First-principles data

GGA-PBEsol run on C8Ta7Zr (P2/m), at 5 GPa finished: density of states within about 0.4 eV of the Fermi level = 0.307 states/eV per atom